First-principles data

Q: What does DFT (r2SCAN) give for Y3Cu2Zn4 [C2/m, no. 12]?
A: The 450 nm reflectance is 39 %, the 550 nm reflectance is 69 %, the 633 nm reflectance is 74 % and the 650 nm reflectance is 75 %.

Q: What does hybrid DFT (HSE06) give for MgMn2Fe2(PO4)4 [P1, no. 1]?
A: The highest Mn on-site moment magnitude within atom-centered spheres is 4.13 μ_B, the highest Fe on-site moment magnitude within atom-centered spheres is 3.96 μ_B and the highest O on-site moment magnitude within atom-centered spheres is 0.12 μ_B.